| compound | space group | system | method | result |
|---|---|---|---|---|
| Zn3Ta2O8 | C2/c | electrons | HSE06+SOC | thermopower S with 1e+18 carriers/cm³ at 600 K -610 uV/K; thermopower S with 1e+19 carriers/cm³ at 600 K -414 uV/K; thermopower S with 1e+20 carriers/cm³ at 600 K -233 uV/K; thermopower S with 1e+21 carriers/cm³ at 600 K -109 uV/K |
| ZnAgYF6 | #163 | conduction electrons | HSE06+SOC | thermopower S with 1e+18 carriers/cm³ at 600 K -505 uV/K; thermopower S with 1e+19 carriers/cm³ at 600 K -309 uV/K; thermopower S with 1e+20 carriers/cm³ at 600 K -134 uV/K |